Compound, System, Method, Remark, Result
gas-phase reaction Al(CH3CH(CH2)CH3)F2 → Al(CH3CH(CH2)CH3)F + F, -, CCSD(T)//PBE0-D3(BJ), not checked against measurements, reaction enthalpy at 298 K 663.4 kJ/mol
amorphous TiO2 with 4.1 OH/nm², "reaction O-H* + Ru(tmm)(CO)3 → O-Ru(CO)3(tmm·H)* (Ru(tmm)(CO)3 = tricarbonyl(trimethylenemethane)ruthenium) at a full inhibitor layer of butanethiol (bound by BuSH + OH* → C4H9S* + H2O; 2.7 per nm²), less one molecule per cell,, 1.46 nm² cell", ωB97M-V//r2SCAN+rVV10, not checked against measurements; one patch of a glass that a learned potential made, transition-state energy referenced to the reactants at infinite separation 0.45 eV; energy barrier with respect to the adsorbed state 1.13 eV; ΔE_r for forming the adsorbed products from the non-interacting reactants -1.08 eV
polar orthorhombic (Pca21) Hf0.5Zr0.5O2 with Ca on 3.12% of the cation sites and compensating vacancies on 1.56% of the O sites, "(001) film at +2% biaxial strain, one quasi-random Zr16Hf15CaO63 cell, uniform polarization reversal with the polar and spacer layers swapping roles", r2SCAN+rVV10, not checked against measurements, E_reversed − E_initial (dopants fixed in place) 9.2 meV per formula unit; P_sp (half the switching charge along c) 42.4 μC/cm2
clean copper (111) surface, "ordered monolayer of the thiol C8H18S (R-SH → RS* + ½ H2, R = octyl), 5.21 molecules per nm², 2 per cell", optB88-vdW on rev-vdW-DF2 geometries, this kind of calculation missed its lab check; without the metal adatoms that real thiolates bind; such changes were mostly too negative; noisy by about 0.05 eV, work function shift ΔΦ on coating -1.30 eV